Calculated properties

diamond cubic Si in Fd-3m, Sb on Si's site next to Se on Si's site, charge 0, spin 1/2, about C3v symmetry, nucleus: Si with 4 Si at 2.35 to 2.36 Å, 3.86 Å from the atom with the most spin, mean of 3 alike; r2SCAN on HSE06 geometries (remark: probably depends on the cell's size; the isotropic part lacks core polarization); ²⁹Si Fermi contact term -13.9 MHz; axial component b of the ²⁹Si hyperfine tensor (A∥ = a + 2b) -0.89 MHz
4H-silicon carbide, Ge-F pair (Ge_Si–F_C), 4H polytype, charge 0, spin 1/2, on the hexagonal site of Si and the quasi-cubic site of C, about C1 symmetry, nucleus: Si with 4 C at 1.89 to 1.90 Å, 2.66 Å from the atom with the most spin; hybrid DFT (HSE06) (remark: the isotropic part lacks core polarization); ²⁹Si Fermi contact term -17.7 MHz; axial component b of the ²⁹Si hyperfine tensor (A∥ = a + 2b) -1.91 MHz